amorphous HfO2 surface with an OH density of 6.7 nm⁻², reaction Hacac → acac* + H* (by O-H scission; Hacac = acetylacetone (enol)), surface cell area 1.19 nm², p = 10 Pa
functional: transition-state theory on ωB97M-V//r2SCAN+rVV10
remark: r2SCAN+rVV10 missed its lab check on sticking probabilities; one patch of a glass that a learned potential made; the product can fall back, so it assumes a further step that takes 1 s; with estimated vibrations
log10(r_net / s⁻¹) per site at 150 °C, competing reactions neglected: -1.9
log10(r_net / s⁻¹) per site at 250 °C, competing reactions neglected: -2.0
log10(r_net / s⁻¹) per site at 350 °C, competing reactions neglected: -3.8
log10(r_net / s⁻¹) per site at 450 °C, competing reactions neglected: -5.2

amorphous Al2O3 with 7.2 OH per nm², reaction O-H* + Ru(EtCp)(dmpd) → O-Ru(EtCp)* + Hdmpd (Ru(EtCp)(dmpd) = (2,4-dimethylpentadienyl)(ethylcyclopentadienyl)ruthenium), 1.11 nm² cell, gas at 10 Pa
functional: transition-state theory on r2SCAN+rVV10
remark: this method missed its lab check on sticking probabilities; crowded by its periodic images; one patch of a glass that a learned potential made; the slab has a lower form
log10(r_net / s⁻¹) per site at 150 °C, competing reactions neglected: -4.2
log10(r_net / s⁻¹) per site at 250 °C, competing reactions neglected: -3.7
log10(r_net / s⁻¹) per site at 350 °C, competing reactions neglected: -3.6
log10(r_net / s⁻¹) per site at 450 °C, competing reactions neglected: -3.4

clean Cu(111) surface, reaction Ru(EtCp)2 → C14H17Ru* + H* (by C-H scission; Ru(EtCp)2 = bis(ethylcyclopentadienyl)ruthenium) at a full inhibitor layer of pyrrole (bound by pyrrole → C4H4N* + ½ H2; 4.0 per nm²), surface cell area 1.48 nm², p = 10 Pa
functional: transition-state theory on optB88-vdW//r2SCAN+rVV10
remark: not checked against measurements; a product has no bond to the surface, and might desorb; assumes that the H is carried off; with estimated vibrations
log10(r_net / s⁻¹) per site at 150 °C, competing reactions neglected: -7.4
log10(r_net / s⁻¹) per site at 250 °C, competing reactions neglected: -6.0
log10(r_net / s⁻¹) per site at 350 °C, competing reactions neglected: -5.1

methylated amorphous SiO2 with 2.8 Si-CH3/nm² and 1.4 OH/nm² (model of SiOCH), reaction O-H* + Ru(EtCp)2 → O-Ru(EtCp)* + EtCpH (Ru(EtCp)2 = bis(ethylcyclopentadienyl)ruthenium) at a full inhibitor layer of (tert-butyl)(dimethylamino)dimethylsilane (bound by SiMe2(tBu)(NMe2) + H* → SiC6H15* + C2H7N; 0.7 per nm²), surface cell area 1.45 nm², p = 10 Pa
functional: transition-state theory on HSE06-D3(BJ)//r2SCAN+rVV10
remark: not checked against measurements; one patch of a glass that a learned potential made; the slab may have a lower form; with estimated vibrations
log10(r_net / s⁻¹) per site at 150 °C, competing reactions neglected: -24.7
log10(r_net / s⁻¹) per site at 250 °C, competing reactions neglected: -19.3
log10(r_net / s⁻¹) per site at 350 °C, competing reactions neglected: -16.1

clean W(110) surface, reaction Hf(NMe2)4 → Hf(NMe2)3* + NMe2* (Hf(NMe2)4 = tetrakis(dimethylamido)hafnium) at a full inhibitor layer of pyridine (bound by pyridine → C5H4N* + ½ H2; 4.7 per nm²), less one molecule per cell,, surface cell area 1.48 nm², p = 10 Pa
functional: transition-state theory on r2SCAN+rVV10
remark: not checked against measurements; the inhibitors move aside, over an unknown barrier; the product can fall back, so it assumes a further step that takes 1 s; with estimated vibrations
log10(r_net / s⁻¹) per site at 150 °C, competing reactions neglected: -24.7
log10(r_net / s⁻¹) per site at 250 °C, competing reactions neglected: -21.4
log10(r_net / s⁻¹) per site at 350 °C, competing reactions neglected: -20.3

a-Si3N4 with an areal density of 4.3 per nm² for NH2 and 4.3 per nm² for NH, reaction Mo(CO)6 → MoC6O6(NH2)* (in which the surface's Si-N bond parts, with what it took from the surface in brackets) at a full inhibitor layer of benzenethiol (bound by PhSH + NH2* → C6H5S* + NH3; 3.4 per nm²), less one molecule per cell,, surface cell area 1.16 nm², p = 10 Pa
functional: transition-state theory on ωB97M-V//r2SCAN+rVV10
remark: not checked against measurements; its edge-sharing tetrahedra may be unusually reactive; one patch of a glass that a learned potential made; the product can fall back, so it assumes a further step that takes 1 s; the slab has a lower form; with estimated vibrations
log10(r_net / s⁻¹) per site at 150 °C, competing reactions neglected: -16.5
log10(r_net / s⁻¹) per site at 250 °C, competing reactions neglected: -13.4
log10(r_net / s⁻¹) per site at 350 °C, competing reactions neglected: -12.3

clean Ru(0001) surface, reaction HfCl4 → HfCl3* + Cl* at a full inhibitor layer of methanesulfonic acid (bound by MeSO3H → CH3SO3* + ½ H2; 5.7 per nm²), less one molecule per cell,, surface cell area 1.57 nm², p = 10 Pa
functional: transition-state theory on rev-vdW-DF2//r2SCAN+rVV10
remark: not checked against measurements; a lower path may exist; a product has no bond to the surface, and might desorb; from a constrained structure, not a true saddle; includes a rearrangement of the surface; the inhibitors move aside, over an unknown barrier; the product can fall back, so it assumes a further step that takes 1 s; the top may be a constrained point on the way into the layer; with estimated vibrations
log10(r_net / s⁻¹) per site at 150 °C, competing reactions neglected: -2.0
log10(r_net / s⁻¹) per site at 250 °C, competing reactions neglected: -1.9
log10(r_net / s⁻¹) per site at 350 °C, competing reactions neglected: -3.7

bare Mo(110), reaction C7H5O* + H2 → benzaldehyde + H* at a full inhibitor layer of benzaldehyde (bound by benzaldehyde → C7H5O* + ½ H2; 2.0 per nm²), 1.54 nm² cell, gas at 10 Pa
functional: transition-state theory on rev-vdW-DF2//r2SCAN+rVV10
remark: r2SCAN+rVV10 missed its lab check on layers' densities and losses; a barrierless path may exist; the saddle covers only part of the step; the saddle may be that of another motion; the top comes before the co-reactant splits
log10(r_net / s⁻¹) per site at 150 °C, competing reactions neglected: -25.3
log10(r_net / s⁻¹) per site at 250 °C, competing reactions neglected: -17.9
log10(r_net / s⁻¹) per site at 350 °C, competing reactions neglected: -13.6
log10(r_net / s⁻¹) per site at 450 °C, competing reactions neglected: -10.5